First-principles data

Calculations on Ni₆RuPt [P4/mmm] with r2SCAN yield a ρλ figure of merit along the worst transport axis of 8.14 ×10⁻¹⁶ Ω m² and a charge-current spin polarization P_j of 50 %.
With r2SCAN, we obtain for Hf₃Zn₃Al [Imm2] a ρλ figure of merit along the worst transport axis of 44.4 ×10⁻¹⁶ Ω m².
With r2SCAN, we obtain for La₃Pd₂Cu [P2₁/m] a ρλ figure of merit along the worst transport axis of 27.7 ×10⁻¹⁶ Ω m² and a charge-current spin polarization P_j of 1 %.
With r2SCAN, we obtain for Zr₂PdGe₂ [C2/m] a ρλ figure of merit along the worst transport axis of 26.9 ×10⁻¹⁶ Ω m².
Calculations on Ti₇Pd [I4/mmm] with r2SCAN yield a ρλ figure of merit along the worst transport axis of 25.5 ×10⁻¹⁶ Ω m².
With r2SCAN, we obtain for Mg₂Hf₃Pt₃ [P6₃/mcm] a ρλ figure of merit along the worst transport axis of 19.1 ×10⁻¹⁶ Ω m².
With r2SCAN, we obtain for Sc₂PdIn [P4/mmm] a ρλ figure of merit along the worst transport axis of 14.3 ×10⁻¹⁶ Ω m².
With r2SCAN, we obtain for Y₄CPS₂ [P2/m] a ρλ figure of merit along the worst transport axis of 27.2 ×10⁻¹⁶ Ω m².
Calculations on Ca2PdGe [Amm2] with r2SCAN yield a ρλ figure of merit along the worst transport axis of 55.0 ×10⁻¹⁶ Ω m².
Calculations on Ba₃Fe₂O₇ [I4/mmm] with r2SCAN+U yield a ρλ figure of merit along the worst transport axis of 208 ×10⁻¹⁶ Ω m² and a charge-current spin polarization P_j of 100 %.
Calculations on CuCo2Se4 [C2/m] with r2SCAN yield a ρλ figure of merit along the worst transport axis of 44.2 ×10⁻¹⁶ Ω m².
With r2SCAN+rVV10, we obtain for La₂GeAs [Cmcm] a ρλ figure of merit along the worst transport axis of 57.8 ×10⁻¹⁶ Ω m².
With r2SCAN, we obtain for Ca₃Au₄Al₇ [C2/m] a ρλ figure of merit along the worst transport axis of 32.6 ×10⁻¹⁶ Ω m².
Calculations on Pd₅AuBi [P4/mmm] with r2SCAN yield a ρλ figure of merit along the worst transport axis of 12.7 ×10⁻¹⁶ Ω m².
With r2SCAN, we obtain for Hf₅TaFe₄ [P4/mmm] a ρλ figure of merit along the worst transport axis of 81.8 ×10⁻¹⁶ Ω m².
With r2SCAN, we obtain for Zr₅In₃Se [P6₃/mcm] a ρλ figure of merit along the worst transport axis of 34.2 ×10⁻¹⁶ Ω m².
Calculations on La₈Bi₃As₃ [C2] with r2SCAN+rVV10 yield a ρλ figure of merit along the worst transport axis of 53.2 ×10⁻¹⁶ Ω m² and a charge-current spin polarization P_j of -13 %.
With r2SCAN, we obtain for YRh₃ [P6₃/mmc] a ρλ figure of merit along the worst transport axis of 16.4 ×10⁻¹⁶ Ω m².
With r2SCAN, we obtain for Sc₂Mg₃Ag₃ [R3m] a ρλ figure of merit along the worst transport axis of 15.0 ×10⁻¹⁶ Ω m².
Calculations on BaSr₂Pt [Cc] with r2SCAN yield a ρλ figure of merit along the worst transport axis of 57.3 ×10⁻¹⁶ Ω m².
With r2SCAN, we obtain for Ba₃Zn₄In₂ [C2/m] a ρλ figure of merit along the worst transport axis of 49.9 ×10⁻¹⁶ Ω m².
Calculations on Ca₂Au₃InGe₄ [P4̄m2] with r2SCAN yield a ρλ figure of merit along the worst transport axis of 39.7 ×10⁻¹⁶ Ω m².
Calculations on IrCuZn2 [P4/mmm] with r2SCAN yield a ρλ figure of merit along the worst transport axis of 16.7 ×10⁻¹⁶ Ω m².
Calculations on Y₆GaAs₂Se₃ [C2/m] with r2SCAN yield a ρλ figure of merit along the worst transport axis of 39.3 ×10⁻¹⁶ Ω m².